{"formula": "AlGa3S3Se", "sg": "No. 8", "xc": "r2SCAN+D3(BJ)", "calculated band gap [eV]": 1.67}
{"formula": "Ti4InGeC2", "sg": "No. 187", "xc": "r2SCAN+SOC", "calculated band gap [eV]": 0.00}
{"formula": "(001)-oriented Ni5SnAs2 surface", "sg": "No. 71", "case": "11.1 Å thick film", "xc": "r2SCAN", "calculated band gap [eV]": 0.00}
{"formula": "Pb3Te2Br2", "sg": "P-1", "xc": "optPBE-vdW", "calculated band gap [eV]": 1.19}
{"formula": "(110)-oriented Hf2NbAg surface", "sg": "No. 123", "case": "9.5 Å thick film", "xc": "HISS", "calculated band gap [eV]": 0.00}
{"formula": "Y2NiZn", "sg": "P4/mmm", "case": "(110) surface, 7.2 Å film", "xc": "LDA", "calculated band gap [eV]": 0.00}
{"formula": "GeSbTe", "sg": "No. 52", "case": "nanosheet, layer count 2", "xc": "rVV10", "calculated band gap [eV]": 0.70}
{"formula": "(100)-oriented AgCuTl2Cl6 surface", "sg": "No. 139", "case": "6.9 Å thick film", "xc": "LDA", "calculated band gap [eV]": 0.48}
{"formula": "chalcopyrite zinc germanium diarsenide", "xc": "r2SCAN", "calculated band gap [eV]": 0.63, "lab value": "band gap 1.15 eV"}
{"formula": "strontium trisulfide (SrS3)", "sg": "No. 41", "case": "(100) slab, 10.1 Å thick film", "xc": "HSE06", "calculated band gap [eV]": 2.09}
{"formula": "(11-20)-oriented LuTlPo2 surface", "sg": "No. 166", "case": "4.4 Å thick film", "xc": "WC", "calculated band gap [eV]": 1.63}
{"formula": "(010)-oriented Ti3S surface", "sg": "No. 63", "case": "9.2 Å thick film", "xc": "PBEsol", "calculated band gap [eV]": 0.00, "lab value": "bulk Ti3S (phase not stated): band gap 0 eV (metallic, no gap)"}